Simulation summary

## SbBN2 (P-4m2, No. 115)
GGA-PBEsol results
density of states within about 0.2 eV of the Fermi energy: 0.583 states/eV per atom
average Fermi velocity: 3.916 10⁵ m/s

## GaAs, 0.5 GPa
HSE06@PBE results
theoretical minimum direct energy gap: 1.323 eV
measured: GaAs (zincblende, F-43m) at ambient pressure: band gap = 1.43 eV

## IrZr2 (I4/mcm, No. 140)
r²SCAN results
density of states within about 0.2 eV of the Fermi energy: 0.972 states/eV per atom
direction-averaged ωp: 3.356 eV
unscreened plasma energy in the basal plane: 3.367 eV
c-axis Drude plasma frequency: 3.335 eV
bulk resistivity × MFP, directional mean: 15.04 10⁻¹⁶ Ω m²
(ρλ)_ab: 15.49 10⁻¹⁶ Ω m²

## CdBa (Pm-3m, No. 221)
BLYP results
density of states within about 0.2 eV of the Fermi energy: 0.724 states/eV per atom
average Fermi velocity: 6.273 10⁵ m/s
direction-averaged ωp: 4.510 eV
bulk resistivity × MFP, directional mean: 16.51 10⁻¹⁶ Ω m²

## SnAgCu2 (P-6m2, No. 187)
r²SCAN results
density of states within about 0.2 eV of the Fermi energy: 0.418 states/eV per atom
average Fermi velocity: 9.162 10⁵ m/s
direction-averaged ωp: 8.199 eV
unscreened plasma energy in the basal plane: 8.236 eV
c-axis Drude plasma frequency: 8.125 eV
bulk resistivity × MFP, directional mean: 7.975 10⁻¹⁶ Ω m²

## zinc-blende ZnS (F-43m), at 12 GPa
GLLB-SC results
theoretical minimum direct energy gap: 4.442 eV
measured: ZnS (cubic, F-43m) at ambient pressure: band gap = 3.68 eV (298 K)

## antiperovskite Sc3InN (Pm-3m)
r²SCAN results
total EPC strength λ: 0.171
electronic mean free path at T = 300 K: 9.809 nm

## CoNiSi4 (R-3m)
DFT-LDA results
remark: doubtful: it includes the strain energy of another functional's geometry
ΔHf: -0.57 eV atom⁻¹